Calculated properties

formula, space group, system, theory, remark, result
dissociation of adsorbed CHCCHC into 2 adsorbed CHC on Cu(111), -, -, RPBE//rev-vdW-DF2, not checked against measurements, "reaction energy relative to isolated adsorbed species, without coadsorbate interactions 0.29 eV"
AlSb (aluminum antimonide), -, point defect Ti_i, DD-RSH-CAM, "a lower state may be missing; spin-orbit coupling matters here, and is left out; a less sure level; may be too deep; less sure for a partly filled d or f shell; this method missed its lab check", donor level (+1/0) above E_v 1.67 eV; donor level (+1/0) below E_c 0.12 eV
low-density a-InGaZnO4 model with ρ = 5.53 g·cm⁻³, -, "O atom (bonded to 3 Ga; 2.42 Å from the defect) at an O vacancy holding two H (charge 0; as two H on metals; the missing O was bonded to 1 In, 1 Ga and 1 Zn; nearest metals Zn at 2.6 Å, In at 2.6 Å, Ga at 2.7 Å, Zn at 2.9 Å and Zn at 3.2 Å)", r²SCAN, not checked against measurements; a learned potential made the glass; with the core hole its sign may differ, "O 1s XPS binding energy shift (initial-state approximation) referenced to the mean of all O sites in the defect-free film 0.28 eV; O 1s binding energy shift in the initial-state approximation, relative to the same atom without the defect -0.12 eV"
gas-phase reaction HfCp2Me2 + H2O → HfCpMe2(OH) + CpH, -, -, ωB97M(2)//PBE0-D3(BJ), not checked against measurements, enthalpy of reaction at 298 K 36.7 kJ/mol
"methylated amorphous SiO2 (a model of SiOCH), with 2.8 Si-CH3 and 1.4 OH per nm²", -, "reaction O-H* + HfCl4 → O-HfCl3* + HCl at a full inhibitor layer of butylphosphonic acid (bound by BuPO3H2 + OH* → PC4H10O3* + H2O; 0.7 per nm²), 1.45 nm² cell", r2SCAN+rVV10, one patch of a glass that a learned potential made; the slab may have a lower form, transition-state H–Cl distance (reacting atoms) 1.43 angstrom; transition-state Hf–O distance (reacting atoms) 2.02 angstrom; transition-state O–H distance (reacting atoms) 1.41 angstrom; transition-state Hf–Cl distance (reacting atoms) 2.77 angstrom
anatase-phase TiO2 with 1 Al substituted for Ti and 1 Li inserted interstitially in a cell of 16 formula units, -, "stress-free C2 structure, lowest-energy arrangement identified", r2SCAN+rVV10, not checked against measurements, smallest unit cell dimension 3.783 angstrom; middle lattice parameter 3.783 angstrom; largest lattice constant 9.453 angstrom; V per formula unit 33.83 Å^3; maximum displacement from an ideal lattice site 0.08 angstrom
isolated Ir adatom on Ir(111) with 0.25 ML of Sn substituted into the surface layer, -, -, transition-state theory on RPBE with r2SCAN+rVV10's prefactor, not checked against measurements; the added element's arrangement is assumed, per-path rate constant for hopping in the lowest-barrier direction at 25 °C 1000 s⁻¹; per-path rate constant for hopping in the lowest-barrier direction at 100 °C 67000 s⁻¹; per-path rate constant for hopping in the lowest-barrier direction at 250 °C 7.6e+06 s⁻¹; per-path rate constant for hopping in the lowest-barrier direction at 400 °C 1.1e+08 s⁻¹
"twin boundary in MoP (WC-type, twin plane (21-33))", -, -, LAK + Landauer transport, the same calculation in r2SCAN missed its lab check on pure metals' clean boundaries, specific resistance (resistance × area) 2.41 fΩ m²; average reflection probability R 62.1 %; area-normalized Landauer conductance 0.2577 ×10¹⁵ S/m²
rutile MgF2, P42/mnm, interstitial Al, G₀W₀@r2SCAN + r2SCAN relaxation energies, a lower state may be missing; an unsure finite-size correction; the host's gap may be too narrow; not converged with the cell's size; not checked against measurements, transition level (+3/+1) above E_v 8.58 eV
pristine Al(111), -, "Cl atom (bonded to B) of intact adsorbed BCl3, coverage = 0.91/nm2", r2SCAN+rVV10, -, bond length d(Cl-B) 1.80 angstrom; vertical position with respect to the top non-H surface atom prior to adsorption 3.6 angstrom
"4H-polytype SiC, (000-1) surface with bilayer steps, remaining dangling bonds terminated by H", -, "reaction SiH3* → SiH2* + H* (decomposition of an adsorbed fragment; the group's H moves to a surface Si atom that is two bonds from its site) at two neighbouring atoms of a step's edge (Si-SiH3 and bare Si), 2.62 nm² simulation cell", r2SCAN+rVV10, -, zero-point energy correction to the activation energy -0.10 eV; ZPE correction to the reaction energy -0.02 eV
"EtCOOH adsorbed on hydroxylated α-Al2O3(0001), with 15.3 bridging OH per nm²", -, "molecular adsorption, coverage 0.73 nm⁻²", ωB97M-V//r2SCAN+rVV10, not checked against measurements, binding energy to the surface (negative if bound) -0.96 eV